First-principles data

Q: What does GAM give for Ag3BiSe4 [C2/m]?
A: The ΔEf is -0.02 eV/atom.

Task: estimate the vdW-DF-C09 result for Sr4ZnCd [Cmmm].
Answer: ΔEf -0.16 eV/atom

Q: What does r2SCAN give for Sr4ZnO5 [I4]?
A: The ΔEf is -2.60 eV/atom.

Task: estimate the HSE06 result for Ti3In [P4/mmm] (remark: doubtful: it includes the strain energy of another functional's geometry).
Answer: ΔEf -0.10 eV/atom

Q: What does PBEsol give for Al3Si2N3O4 [I-4m2]?
A: The ΔEf is -1.37 eV/atom.

Q: What does r2SCAN give for Ga2Sc2AlN5 [R3m]?
A: The ΔEf is -1.18 eV/atom.

Task: estimate the MACE-MPA-0 (machine-learned potential) result for AlGa3As2Sb2 [C2].
Answer: ΔEf -0.26 eV/atom

Task: estimate the PET-OMat-S (machine-learned potential) result for SrMgPdSnGe [C222_1].
Answer: ΔEf -0.57 eV/atom

Q: What does r2SCAN give for In6GaSbAs6 [R3m]?
A: The ΔEf is -0.37 eV/atom.

Q: What does PBEsol give for Ta3TiV2C6 [P3m1]?
A: The ΔEf is -0.65 eV/atom.

Task: estimate the LDA result for Sr2Sb2O5 [C2/m] (remark: doubtful: it relaxed to a cell whose proportions differ from the given one's by over 8%).
Answer: ΔEf -2.29 eV/atom

Task: estimate the LDA result for Sn5Si2C [P3m1].
Answer: ΔEf 0.42 eV/atom

Q: What does PBEsol give for Ag3In2GaS6 [C2/m] (remark: doubtful: it relaxed to a cell whose proportions differ from the given one's by over 8%)?
A: The ΔEf is -0.39 eV/atom.

Q: What does PET-OMAD-S (machine-learned potential) give for Zr2Zn [I4/mmm]?
A: The ΔEf is -0.19 eV/atom.

Q: What does MS-B86bl give for In2GaP2Sb [P3m1]?
A: The ΔEf is -0.11 eV/atom.

Task: estimate the r2SCAN result for Be4Se3O [P-43m].
Answer: ΔEf -1.16 eV/atom

Q: What does PBEsol give for CsKNa2Te2 [P-3m1]?
A: The ΔEf is -0.98 eV/atom.

Task: estimate the LDA+SOC result for BaCaMgAu2 [I-4m2] (remark: doubtful: it includes the strain energy of another functional's geometry).
Answer: ΔEf -0.60 eV/atom

Task: estimate the TM result for NiCu2Al [P4/mmm] (remark: doubtful: it includes the strain energy of another functional's geometry).
Answer: ΔEf -0.28 eV/atom

Q: What does HSE06 give for CuSc4C2S [P-6m2] (remark: doubtful: it includes the strain energy of another functional's geometry)?
A: The ΔEf is -0.94 eV/atom.

Task: estimate the PBEsol result for Sr2YLuAg2Se6 [Cm].
Answer: ΔEf -1.49 eV/atom

Task: estimate the MACE-MPA-0 (machine-learned potential) result for CuAu2Zn [I-4m2].
Answer: ΔEf -0.13 eV/atom

Q: What does r2SCAN+D3(BJ) give for NaH2N [P-42_1m]?
A: The ΔEf is -0.45 eV/atom.
Experimentally, NaH2N (Fddd) has a formation enthalpy of -123.8 kJ/mol (298.15 K).

Task: estimate the MACE-MPA-0 (machine-learned potential) result for LuOsH6 [R-3m].
Answer: ΔEf -0.22 eV/atom